Q: What does r2SCAN on HSE06 geometries give for the N_O–N_O center in cubic Y2O3 (charge +3, spin 1/2, about C1 symmetry, nucleus: Y with 5 O at 2.13 to 2.29 Å and 1 N at 2.58 Å, 2.58 Å from the atom with the most spin) (remark: the isotropic part lacks core polarization)?
A: The isotropic ⁸⁹Y hyperfine coupling a is -10.3 MHz and the axial ⁸⁹Y hyperfine coupling b (A∥ = a + 2b) is -1.68 MHz.